Computed values

Task: estimate the LDA result for TlInF3 (I4/mmm).
Answer: m_h* (harmonic average over directions) 3.140 m0